Computed values

* Al$_{6}$CoRhRu$_{4}$ (P4mm, #99): PBEsol cell volume per atom 12.9 Å³/atom
* SnTiHf$_{2}$S$_{8}$, nanosheet, +1.6% equibiaxial in-plane strain: HSE06 calculated minimum direct energy gap 1.677 eV
* Cu$_{4}$NbTi (F$\bar{4}$3m, #216): PW91 electronic DOS in a window of about ±0.2 eV centered on the Fermi energy 1.589 states/eV per atom
* MoW$_{2}$S$_{4}$Se$_{2}$, nanosheet, +4% equibiaxial in-plane strain: PET-MAD-S 1.6+D3(BJ) (machine-learned potential) energy difference ΔE with respect to the unstrained lattice 48.44 meV per atom, avg. in-plane σ$_{2D}$ (tension > 0) 5.903 N/m
* AlGaInN$_{3}$ (P3m1, #156): PBE calculated band gap 0.57 eV
* SiGe (P3m1, #156): GW (G0W0 from PBE) calculated minimum direct energy gap 1.458 eV
* PbGe$_{2}$SiO$_{8}$ (Cmm2, #35): PET-OMAD-S (machine-learned potential) arithmetic mean of the Voigt and Reuss shear moduli 105.1 GPa, Young's modulus E in the Hill approximation 270.4 GPa
* NaCuHfN2 (P-4m2): PBEsol lowest ω$_{opt}$(Γ) (< 0 if imaginary) 77.08 1/cm